Relaxed structures from a DFT study of these cases:
- an O vacancy with added NH near the interface of orthorhombic Hf0.5Zr0.5O2(100) on amorphous Al2O3
- an O vacancy near the interface of orthorhombic Hf0.5Zr0.5O2(100) on amorphous Al2O3

They can include metastable forms and reference structures, such as a clean host or a free molecule. Learned potentials proposed many of the starting structures, and made any amorphous part.

A periodic cell (Al54HHf25NO180Zr25), relaxed in HSE06:
286
Lattice="11.3069 0 0 0.0483 11.343 0 0 0 24.4208" pbc="T T T"
O 6.2 1.597 0.095
O 7.109 3.961 0.057
O 3.623 8.173 0.123
O 7.547 8.66 0.1
O 4.479 10.781 0.097
O 1.378 3.387 0.168
O 4.7 4.492 0.229
O 8.627 6.098 0.17
O 10.077 10.067 0.399
O 8.972 2.183 0.494
O 11.132 6.451 0.518
O 1.798 10.986 0.532
Zr 6.406 11.113 0.941
Zr 1.905 1.634 1.135
Zr 8.865 4.245 1.148
Zr 4.143 6.381 1.054
Zr 11.099 8.303 1.233
Hf 1.073 5.06 1.417
Hf 5.534 3.043 1.463
Hf 7.552 7.208 1.502
Hf 3.241 9.733 1.46
Hf 9.864 0.614 1.554
O 3.771 1.829 1.807
O 8.148 10.957 1.963
O 10.643 4.051 2.079
O 1.531 8.613 2.078
O 5.92 6.189 2.235
O 9.442 7.925 2.422
O 0.409 1.146 2.495
O 2.789 5.65 2.524
O 5.079 10.222 2.466
O 7.298 3.418 2.562
O 6.046 1.223 2.704
O 3.847 8.008 2.738
O 1.618 3.406 2.788
O 8.358 5.671 2.796
O 10.542 10.299 2.884
O 0.372 6.424 3.093
O 7.091 8.55 3.098
O 2.642 10.953 3.12
O 9.389 1.781 3.209
O 4.872 3.958 3.211
Zr 4.337 0.642 3.721
Zr 8.781 9.659 3.704
Zr 11.138 2.896 3.778
Zr 2.103 7.436 3.786
Zr 6.58 5.135 3.858
Hf 7.552 1.848 4.072
Hf 3.064 4.093 4.111
Hf 9.875 6.376 4.072
Hf 5.319 8.657 4.084
Hf 0.796 10.901 4.105
O 3.184 2.032 4.631
O 7.727 11.123 4.631
O 10.007 4.348 4.665
O 5.447 6.624 4.704
O 0.949 8.867 4.657
O 0.146 1.29 5.128
O 2.407 5.835 5.123
O 9.211 8.11 5.089
O 4.689 10.398 5.116
O 6.933 3.542 5.178
O 5.805 1.304 5.37
O 1.31 3.556 5.406
O 8.091 5.84 5.38
O 3.555 8.131 5.385
O 10.385 10.374 5.457
O 8.84 2.039 5.821
O 4.344 4.314 5.835
O 11.124 6.586 5.805
O 6.624 8.869 5.801
O 2.093 11.102 5.833
Zr 1.942 1.794 6.403
Zr 8.736 4.091 6.405
Zr 4.222 6.374 6.404
Zr 11.001 8.634 6.405
Zr 6.503 10.907 6.385
Hf 9.968 0.622 6.727
Hf 5.48 2.883 6.736
Hf 0.954 5.155 6.72
Hf 7.753 7.43 6.712
Hf 3.254 9.705 6.743
O 3.772 1.731 7.302
O 10.569 4.001 7.296
O 6.069 6.285 7.257
O 1.524 8.608 7.304
O 8.303 10.834 7.315
O 0.448 1.119 7.735
O 7.247 3.425 7.746
O 2.721 5.681 7.703
O 9.51 7.966 7.766
O 5.044 10.215 7.794
O 6.131 1.161 8.028
O 1.598 3.403 8.044
O 8.439 5.684 7.986
O 3.89 7.969 8.006
O 10.625 10.213 8.056
O 0.366 6.313 8.446
O 9.391 1.794 8.47
O 4.894 3.994 8.483
O 7.162 8.528 8.472
O 2.686 10.815 8.505
Zr 4.388 0.58 9.043
Zr 11.092 2.889 9.032
Zr 6.621 5.177 9.013
Zr 2.118 7.384 8.999
Zr 8.831 9.713 9.089
Hf 0.819 10.814 9.298
Hf 7.582 1.869 9.394
Hf 3.096 3.998 9.359
Hf 9.859 6.414 9.355
Hf 5.375 8.576 9.42
O 5.35 6.539 9.826
O 3.18 1.957 9.924
O 0.934 8.803 9.917
O 10.077 4.401 9.983
O 7.726 11.178 9.973
O 2.432 5.728 10.231
O 0.153 1.204 10.296
O 7.032 3.613 10.313
O 9.293 8.139 10.442
O 4.736 10.339 10.509
O 8.051 5.925 10.551
O 5.733 1.354 10.71
O 1.301 3.475 10.698
O 3.51 8.071 10.673
O 10.36 10.43 10.674
O 8.879 2.063 11.121
O 6.755 8.883 11.06
O 4.326 4.214 11.23
O 11.122 6.641 11.179
O 2.059 10.915 11.207
Zr 1.859 1.56 11.501
Zr 8.606 4.199 11.643
Zr 4.081 6.27 11.622
Zr 11.067 8.725 11.629
Zr 6.513 10.867 11.71
Hf 0.8 5.059 11.862
Hf 9.998 0.713 12.07
Hf 7.849 7.431 12.059
Hf 3.399 9.558 12.135
Hf 5.299 2.72 12.248
O 5.874 6.746 12.352
O 10.468 4.132 12.607
O 8.47 10.739 12.646
O 3.384 1.906 12.745
O 2.331 5.947 12.726
O 1.446 8.595 12.836
O 0.37 1.64 12.907
O 7.066 3.401 12.927
O 8.364 5.664 13.084
O 6.149 0.921 13.206
O 9.695 8.15 13.179
O 5.184 9.875 13.186
O 10.942 10.384 13.32
O 3.787 7.72 13.411
O 9.397 2.044 13.851
Al 10.947 3.009 13.921
O 1.356 3.857 13.887
O 2.858 10.446 13.918
Al 5.531 7.562 13.991
Al 9.293 9.846 14.003
O 4.377 3.678 14.135
Al 2.101 7.151 14.072
N 7.357 7.845 14.086
Al 2.836 2.832 14.159
Al 1.205 9.897 14.262
Al 7.898 2.82 14.351
O 0.331 6.391 14.478
Al 7.649 5.935 14.728
Al 6.531 0.294 14.804
O 5.806 5.914 14.814
Al 10.188 7.355 14.787
H 7.569 8.554 14.77
Al 4.259 9.95 14.979
Al 4.408 5.009 15.247
O 8.008 10.553 15.185
O 1.661 8.411 15.329
O 8.039 4.234 15.391
Al 0.97 4.961 15.405
O 2.744 5.753 15.352
O 7.064 1.798 15.47
O 5.192 8.459 15.514
O 10.188 9.036 15.487
O 2.337 2.088 15.561
O 10.791 3.903 15.556
O 0.82 10.962 15.698
O 9.037 6.528 15.827
O 5.21 11.247 15.798
Al 1.72 0.88 16.541
O 3.279 9.979 16.521
Al 9.336 4.09 16.603
Al 11.111 9.957 16.698
Al 8.293 10.296 16.931
O 4.412 4.811 17.005
Al 6.109 8.133 17.001
Al 2.302 8.643 16.976
Al 7.38 1.989 17.165
O 9.122 2.38 17.219
O 1.167 5.216 17.242
O 7.864 8.632 17.285
O 6.655 6.454 17.405
Al 2.919 5.631 17.528
O 9.876 10.913 17.481
Al 4.41 11.003 17.484
O 7.383 0.288 17.74
Al 8.582 6.878 17.694
O 0.532 1.379 17.772
O 3.131 7.353 17.793
O 2.853 0.644 17.877
O 6.483 3.213 17.866
Al 5.958 4.841 17.891
O 0.814 9.155 17.883
O 5.356 9.402 17.943
O 8.986 5.08 18.027
Al 10.158 1.267 18.134
O 10.354 7.153 18.301
Al 0.221 5.836 18.618
O 5.122 0.322 18.974
Al 1.691 1.065 19.2
O 3.117 5.325 19.34
Al 0.088 8.315 19.352
Al 6.926 0.09 19.46
O 1.239 6.963 19.516
Al 5.008 9.19 19.626
O 10.175 2.066 19.749
O 5.894 4.929 19.66
O 7.988 6.825 19.719
O 1.68 2.813 19.782
O 10.857 4.699 19.785
Al 3.074 7.217 19.794
O 5.003 7.456 19.884
O 3.238 9.175 19.86
Al 9.049 5.119 19.961
O 0.568 11.181 20.026
O 8.731 0.13 20.123
O 9.867 8.902 20.157
O 4.46 2.83 20.342
O 8.135 3.679 20.336
Al 3.052 3.859 20.274
Al 6.327 6.446 20.346
Al 4.5 1.072 20.434
O 6.797 1.626 20.356
Al 0.067 3.155 20.407
O 6.403 10.013 20.357
O 2.821 0.516 20.513
Al 6.286 3.377 20.48
Al 8.586 1.941 20.65
Al 10.258 10.598 20.678
Al 2.079 10.226 20.765
O 0.859 8.914 20.997
Al 8.918 7.701 21.141
O 9.327 5.995 21.56
O 3.057 7.152 21.828
O 5.028 0.296 21.974
O 2.501 4.278 21.958
O 7.754 8.718 22.037
O 0.192 2.732 22.122
O 6.439 6.252 22.084
Al 6.34 10.288 22.11
O 6.231 3.526 22.291
O 8.726 2.052 22.418
Al 0.274 8.109 22.431
O 2.799 10.085 22.434
O 10.311 10.549 22.431
O 0.47 6.351 22.457
O 5.311 8.887 22.566
Al 2.127 5.891 22.657
Al 3.61 8.543 22.813
Al 1.768 2.961 22.919
O 9.868 7.976 22.911
Al 3.654 0.141 23.095
Al 6.607 7.775 23.114
Al 10.059 5.995 23.294
O 2.716 1.586 23.393
Al 7.284 2.499 23.398
Al 10.171 2.461 23.43
Al 6.058 4.984 23.413
Al 8.852 9.573 23.417
O 7.427 10.857 23.415
O 10.032 4.219 23.781
Al 0.242 10.67 23.839
O 0.812 8.93 23.856
O 11.129 1.089 24.247
O 5.921 6.682 24.335
O 2.422 5.824 24.385
